gaseous AlCl3(OH2) (name: aquatrichloroaluminium) was studied in G0W0@ωB97X-D3(BJ)//ωB97X-D3(BJ), where its ionisation energy of occupied level 1, counted from the highest, degenerate levels grouped equals 11.4 eV.

Within G0W0@ωB97X-D3(BJ)//ωB97X-D3(BJ), gaseous CHF2Br (name: bromodifluoromethane) is found to have an ionisation energy of occupied level 1, counted from the highest, degenerate levels grouped of 11.5 eV, an ionisation energy of occupied level 2, counted from the highest, degenerate levels grouped of 11.5 eV, an ionisation energy of occupied level 3, counted from the highest, degenerate levels grouped of 13.3 eV, an ionisation energy of occupied level 4, counted from the highest, degenerate levels grouped of 15.8 eV, an ionisation energy of occupied level 5, counted from the highest, degenerate levels grouped of 15.8 eV and an ionisation energy of occupied level 6, counted from the highest, degenerate levels grouped of 16.5 eV.

Within G0W0@ωB97X-D3(BJ)//ωB97X-D3(BJ), gaseous LaCl2(OiPr) (name: dichloro(isopropoxo)lanthanum) (remark: not checked against measurements) is found to have an ionisation energy of occupied level 1, counted from the highest, degenerate levels grouped of 10.3 eV, an ionisation energy of occupied level 2, counted from the highest, degenerate levels grouped of 10.9 eV, an ionisation energy of occupied level 3, counted from the highest, degenerate levels grouped of 11.1 eV, an ionisation energy of occupied level 4, counted from the highest, degenerate levels grouped of 11.2 eV, an ionisation energy of occupied level 5, counted from the highest, degenerate levels grouped of 11.5 eV and an ionisation energy of occupied level 6, counted from the highest, degenerate levels grouped of 11.7 eV.

gaseous TeCl(NHtBu) (name: (tert-butylamido)chlorotellurium) was studied in G0W0@ωB97X-D3(BJ)//ωB97X-D3(BJ), where its ionisation energy of occupied level 1, counted from the highest, degenerate levels grouped equals 8.2 eV.

Within G0W0@ωB97X-D3(BJ)//ωB97X-D3(BJ), gaseous BMeI (name: iodo(methyl)boron) (remark: not checked against measurements) is found to have an ionisation energy of occupied level 1, counted from the highest, degenerate levels grouped of 8.0 eV, an ionisation energy of occupied level 2, counted from the highest, degenerate levels grouped of 10.1 eV, an ionisation energy of occupied level 3, counted from the highest, degenerate levels grouped of 10.4 eV, an ionisation energy of occupied level 4, counted from the highest, degenerate levels grouped of 10.5 eV, an ionisation energy of occupied level 5, counted from the highest, degenerate levels grouped of 12.1 eV and an ionisation energy of occupied level 6, counted from the highest, degenerate levels grouped of 12.5 eV.

gaseous HfOCl2 (name: dichlorooxohafnium) was studied in G0W0@ωB97X-D3(BJ)//ωB97X-D3(BJ) (remark: not checked against measurements), where its ionisation energy of occupied level 1, counted from the highest, degenerate levels grouped equals 11.3 eV, its ionisation energy of occupied level 2, counted from the highest, degenerate levels grouped equals 11.5 eV, its ionisation energy of occupied level 3, counted from the highest, degenerate levels grouped equals 11.9 eV, its ionisation energy of occupied level 4, counted from the highest, degenerate levels grouped equals 12.3 eV, its ionisation energy of occupied level 5, counted from the highest, degenerate levels grouped equals 12.5 eV and its ionisation energy of occupied level 6, counted from the highest, degenerate levels grouped equals 12.6 eV.

gaseous NHMe (name: methylaminyl radical) was studied in G0W0@ωB97X-D3(BJ)//ωB97X-D3(BJ) (remark: not checked against measurements), where its ionisation energy of occupied level 1, counted from the highest, degenerate levels grouped equals 10.8 eV, its ionisation energy of occupied level 2, counted from the highest, degenerate levels grouped equals 11.5 eV, its ionisation energy of occupied level 3, counted from the highest, degenerate levels grouped equals 14.6 eV, its ionisation energy of occupied level 4, counted from the highest, degenerate levels grouped equals 15.0 eV, its ionisation energy of occupied level 5, counted from the highest, degenerate levels grouped equals 15.8 eV and its ionisation energy of occupied level 6, counted from the highest, degenerate levels grouped equals 16.3 eV.

gaseous V(OH) (name: hydroxovanadium) was studied in G0W0@ωB97X-D3(BJ)//ωB97X-D3(BJ) (remark: not checked against measurements), where its ionisation energy of occupied level 1, counted from the highest, degenerate levels grouped equals 6.9 eV, its ionisation energy of occupied level 2, counted from the highest, degenerate levels grouped equals 7.9 eV, its ionisation energy of occupied level 3, counted from the highest, degenerate levels grouped equals 8.2 eV, its ionisation energy of occupied level 4, counted from the highest, degenerate levels grouped equals 11.1 eV, its ionisation energy of occupied level 5, counted from the highest, degenerate levels grouped equals 11.5 eV and its ionisation energy of occupied level 6, counted from the highest, degenerate levels grouped equals 15.6 eV.

gaseous Zr(NCO)4 (name: tetrakis(isocyanato)zirconium) was studied in G0W0@ωB97X-D3(BJ)//ωB97X-D3(BJ) (remark: not checked against measurements), where its ionisation energy of occupied level 1, counted from the highest, degenerate levels grouped equals 11.3 eV, its ionisation energy of occupied level 2, counted from the highest, degenerate levels grouped equals 11.8 eV, its ionisation energy of occupied level 3, counted from the highest, degenerate levels grouped equals 12.3 eV, its ionisation energy of occupied level 4, counted from the highest, degenerate levels grouped equals 16.2 eV, its ionisation energy of occupied level 5, counted from the highest, degenerate levels grouped equals 16.6 eV and its ionisation energy of occupied level 6, counted from the highest, degenerate levels grouped equals 16.9 eV.

Within G0W0@ωB97X-D3(BJ)//ωB97X-D3(BJ), gaseous Zr(NCO)(OMe)3 (name: (isocyanato)trimethoxozirconium) (remark: not checked against measurements) is found to have an ionisation energy of occupied level 1, counted from the highest, degenerate levels grouped of 10.3 eV, an ionisation energy of occupied level 2, counted from the highest, degenerate levels grouped of 10.5 eV, an ionisation energy of occupied level 3, counted from the highest, degenerate levels grouped of 11.0 eV, an ionisation energy of occupied level 4, counted from the highest, degenerate levels grouped of 11.6 eV, an ionisation energy of occupied level 5, counted from the highest, degenerate levels grouped of 15.0 eV and an ionisation energy of occupied level 6, counted from the highest, degenerate levels grouped of 15.3 eV.

gaseous HfF2(NH2) (name: amidodifluorohafnium) was studied in G0W0@ωB97X-D3(BJ)//ωB97X-D3(BJ) (remark: not checked against measurements), where its ionisation energy of occupied level 1, counted from the highest, degenerate levels grouped equals 7.3 eV, its ionisation energy of occupied level 2, counted from the highest, degenerate levels grouped equals 10.5 eV, its ionisation energy of occupied level 3, counted from the highest, degenerate levels grouped equals 13.6 eV, its ionisation energy of occupied level 4, counted from the highest, degenerate levels grouped equals 14.6 eV, its ionisation energy of occupied level 5, counted from the highest, degenerate levels grouped equals 15.0 eV and its ionisation energy of occupied level 6, counted from the highest, degenerate levels grouped equals 15.0 eV.

gaseous RhH(CO)2 (name: dicarbonylhydridorhodium) was studied in G0W0@ωB97X-D3(BJ)//ωB97X-D3(BJ) (remark: not checked against measurements), where its ionisation energy of occupied level 1, counted from the highest, degenerate levels grouped equals 8.0 eV, its ionisation energy of occupied level 2, counted from the highest, degenerate levels grouped equals 8.7 eV, its ionisation energy of occupied level 3, counted from the highest, degenerate levels grouped equals 9.2 eV, its ionisation energy of occupied level 4, counted from the highest, degenerate levels grouped equals 9.9 eV, its ionisation energy of occupied level 5, counted from the highest, degenerate levels grouped equals 12.3 eV and its ionisation energy of occupied level 6, counted from the highest, degenerate levels grouped equals 14.6 eV.